DFT results

DFT-r2SCAN predicts that neutral V_{Nd} in Nd₂Co₃Al₉ (space group #63) (Nd-rich) has a unrelaxed formation energy of 3.78 eV and a change of net moment without 4f moments of 0.0 μB.
r²SCAN+rVV10 predicts that neutral V_{In} in In₃Se₄ (space group #166) (Wyckoff position 3a at (0, 0, 0), In-rich limit) has a unrelaxed formation energy of 0.82 eV.
DFT-r2SCAN predicts that a neutral Al vacancy in AlTiN2 (space group P4/mmm) (Al-rich) has a unrelaxed formation energy of 1.38 eV and a change of net moment of 0.0 μB.
DFT-r2SCAN gives neutral V_{Ta} in Ta₂Cr₂C₃ (space group #12) (Ta-rich) a unrelaxed formation energy of 5.16 eV and a change of net moment of 0.7 μB.
DFT-r2SCAN gives neutral V_{Sr} in strontium orthoborate (Sr₃(BO₃)₂) (space group #167) (Sr-rich) a unrelaxed formation energy of 10.63 eV and a change of net moment of 2 μB.
DFT-r2SCAN gives a neutral In vacancy in Ba6Au3In (space group P21/m) (In-rich) a unrelaxed formation energy of 1.16 eV.
r²SCAN+rVV10 gives neutral V_{Tl} in α-Tl₂Te₂O₅ (4e site (0.27, 0.55, 0.01), under Tl-rich conditions) a unrelaxed formation energy of 2.88 eV and a change of net moment of 1 μB.
DFT-r2SCAN gives neutral V_{Cr} in BaCrS₂ (space group #129) (Cr-rich) a unrelaxed formation energy of 0.81 eV and a change of net moment of 4.9 μB.
DFT-r2SCAN predicts that neutral V_{C} in CaAl₂C₂ (space group #164) (C-rich) has a unrelaxed formation energy of 3.42 eV.
DFT-r2SCAN gives a neutral Ge vacancy in V5Ge3B (space group P63/mcm) (Ge-rich) (remark: ends as V on Ge's site beside a vacancy of V) a unrelaxed formation energy of 3.26 eV and a change of net moment of 1.6 μB.
DFT-r2SCAN predicts that a neutral Sb vacancy in Al8SbAs7 (space group F-43m) (Sb-rich) has a unrelaxed formation energy of 4.15 eV and a change of net moment of 1 μB.
r²SCAN+rVV10 predicts that a neutral Cd vacancy in CdZnTe2 (space group P-4m2) (Cd-rich) has a unrelaxed formation energy of 3.03 eV and a change of net moment of 0.0 μB.